crystal & space group & case & theory & remark & result \\
\hline
AcPtI & - & sheet & revTPSS & - & CBM depth below vacuum 4.1 eV \\
AgNbSe3 & Cmcm & (100) surface, 5.2 Å film & GAM & - & density of states within about 0.2 eV of the Fermi energy 0.584 states/eV per atom \\
CuCdAlTe$_3$ (010) & Cm & 6.5 Å film & WC & - & calculated E$_g$ (direct) 1.009 eV \\
Ca4Mg & Cc & neutral N interstitial, 30-atom cell & HISS & - & density of states within about 0.4 eV of the Fermi energy 0.731 states/eV per atom \\
RuCu$_3$Al$_6$ & P3m1 & silicon at the aluminum position (site 3 of 6), 1 in 24 & r2SCAN+rVV10 & - & density of states within about 0.4 eV of the Fermi energy 0.195 states/eV per atom \\
SrIn2SnO6 & - & (11-20) film, about 11 Å thick (on the ordered crystal's own axes), with Se for the outermost O & r²SCAN & - & ionization energy 6.5 eV \\
Al5P4Sb & I-4 & (100) surface, 17.7 Å film & PBEsol & - & γ$_{surf}$ 1.3 J/m² \\
AlB2-type UB$_2$ & - & niobium at the uranium position, 1 in 12 & r²SCAN & - & substitution energy 0.3 eV \\
CoNi$_5$ (101) & P4/mmm & 9.5 Å film & r²SCAN & - & work function 4.4 eV \\
Sc$_6$ZnBi$_2$ (10$\bar{1}$0) & P$\bar{6}$2m & 20.2 Å film & LDA & - & calculated energy gap 0.0 eV \\
Hf$_3$Zr$_3$CN$_3$ & P1 & neutral hafnium monovacancy (site 3 of 3), 30-atom cell, from the pure elements & r2SCAN+rVV10 & doubtful: it includes the strain energy of another functional's geometry & formation enthalpy 3.3 eV \\
AgNiO$_2$ & - & film with its surfaces parallel to the (100) planes, about 10 Å thick (on the ordered crystal's own axes), with Se for the outermost O & PBEsol & - & work function 4.8 eV \\
SnWMoS6 & Cm & sheet, 2 layers & rVV10 & - & electron effective mass m* 0.79 m₀ \\
Nb$_3$CrAl$_2$C$_2$ & P3m1 & neutral aluminum on the niobium site (site 3 of 3), 32-atom cell, from the pure elements & r²SCAN & - & formation enthalpy 1.5 eV \\
ordered MgMo$_{0.5}$W$_{0.5}$Se$_4$ & P2 & - & PBEsol & - & density of states within about 0.4 eV of the Fermi energy 0.393 states/eV per atom; mixing enthalpy with respect to P2/c MgMoSe$_4$ and P2/c MgWSe$_4$ 0.026 meV/atom \\
Sr$_2$OsH$_6$ (110) & Fm$\bar{3}$m & 10.7 Å film & PBEsol & - & γ$_{surf}$ 0.8 J/m² \\
AgCN$_4$H$_4$ & P$\bar{1}$ & cadmium at the silver position, 1 in 4 & PBEsol & - & calculated largest gap near E$_F$ 1.541 eV; calculated highest occupied to lowest unoccupied eigenvalue gap 0.057 eV \\
Ca$_2$GdYLi$_4$Pb$_4$ & C2/m & - & PET-OMat-S (machine-learned potential) & - & shear modulus (VRH average) 26.80 GPa; modulus of elasticity (Hill average) 64.47 GPa; highest zone-center phonon frequency of the computed cell 367.7 cm^-1; mixing enthalpy with respect to P$\bar{3}$m1 CaYLi$_2$Pb$_2$ and P$\bar{3}$m1 CaGdLi$_2$Pb$_2$ 0.174 meV/atom; VRH Poisson's ratio 0.203; longitudinal sound velocity v$_l$ (polycrystalline) 3.354 km s⁻¹ \\
InSbSTe$_2$ & Pm & 2D slab, 1 layer & HSE06+D3 & - & calculated E$_g$ (direct) 1.351 eV \\
Cu$_9$Zn$_2$Ge & P4/mmm & - & LDA & - & density of states within about 0.4 eV of the Fermi energy 0.281 states/eV per atom \\
Pt$_6$WV & #187 & neutral interstitial H atom (H$_{i}$), 24-atom cell & r²SCAN & - & density of states within about 0.4 eV of the Fermi energy 0.702 states/eV per atom \\
LaLu$_2$TaO$_7$ & Cmcm & tungsten at the tantalum position, 1 in 4 & HSE06 & - & calculated largest gap near E$_F$ 2.463 eV; calculated highest occupied to lowest unoccupied eigenvalue gap 1.884 eV; net spin magnetic moment per cell 1 μB; maximum atom-resolved spin moment 0.534 μB \\
PdCu4 & C2/m & (010) surface, 5.5 Å film & r²SCAN & - & γ$_{surf}$ 1.7 J/m² \\
SnGeSe4 & P-42c & (101) surface, 5.0 Å film & HSE06 & - & CBM depth below vacuum 4.1 eV \\
Rh$_4$PdAl$_5$ (110) & P4/mmm & 4.2 Å film & HSE06 & doubtful & work function 4.8 eV \\
Hf$_6$Sb$_2$As (10$\bar{1}$0) & P$\bar{6}$2m & 6.5 Å film & vdW-DF & - & work function 3.5 eV \\
AgCu$_6$ (11$\bar{2}$0) & R$\bar{3}$ & 10.2 Å film & HSE06 & doubtful: it includes the strain energy of another functional's geometry & γ$_{surf}$ 1.4 J/m² \\
VNbO4 & I41/a & (001) surface, 7.6 Å film & HSE06 & - & CBM depth below vacuum 4.2 eV \\
Ba2PtSi & R3m & - & PBEsol & - & density of states within about 0.4 eV of the Fermi energy 0.762 states/eV per atom \\
RhZnSb & F$\bar{4}$3m & neutral zinc monovacancy, 24-atom cell & r2SCAN+rVV10+SOC & - & density of states within about 0.4 eV of the Fermi energy 0.526 states/eV per atom \\
Na$_3$Bi (10$\bar{1}$0) & P$\bar{3}$c1 & 13.5 Å film & PBEsol & - & γ$_{surf}$ 0.4 J/m² \\
Na$_2$MnSnSe$_4$ & P$\bar{4}$ & neutral sodium on the manganese site, 32-atom cell, from the pure elements & rMS-RPBEl & doubtful: it includes the strain energy of another functional's geometry & formation enthalpy 0.2 eV \\